{"formula": "hexagonal Ni3In", "case": "silver dopant on a nickel site, 16.7% Ag substitution", "xc": "HSE06", "remark": "doubtful: the cells may be in different spin or electronic states, so their differences needn't come from the stated change", "average DOS within approximately ±0.4 eV of the Fermi level [states/eV per atom]": 0.301, "spin polarisation in the vicinity of the Fermi level [%]": -11.08, "total spin magnetic moment of the cell [μB]": 3.734, "largest single-site spin moment (m_max) [μB]": 0.897}
{"formula": "TiMoCN", "sg": "P-3m1", "case": "neutral Ti vacancy (next to 6 C), 32-atom cell", "xc": "r2SCAN", "average DOS within approximately ±0.4 eV of the Fermi level [states/eV per atom]": 0.335}